Calculated properties

Q: What does PBEsol on r2SCAN geometries give for Al solute in B2 Zr1 (#191) (chemical-potential range limited by precipitation of the pure elements or by vacancies forming spontaneously, without other compounds as competing phases) (remark: the same calculation in r2SCAN missed its lab check; may not be converged with the cell's size; this route is in doubt)?
A: The equilibrium activation energy of diffusion by Zr vacancies, from its most stable site (Zr-rich) is 12.50 eV and the equilibrium activation energy of diffusion by Zr vacancies, from its most stable site (B-rich) is 7.56 eV.

Task: estimate the PBEsol on r2SCAN geometries result for Al solute in N1 Zr1 (#225) (chemical-potential range limited by precipitation of the pure elements or by vacancies forming spontaneously, without other compounds as competing phases) (remark: the same calculation in r2SCAN missed its lab check).
Answer: equilibrium activation energy of diffusion by Zr vacancies, from its most stable site (Zr-rich) 6.88 eV, equilibrium activation energy of diffusion by N vacancies, from its most stable site (Zr-rich) 5.07 eV, equilibrium activation energy of diffusion by Zr vacancies, from its most stable site (N-rich) 3.90 eV and equilibrium activation energy of diffusion by N vacancies, from its most stable site (N-rich) 13.99 eV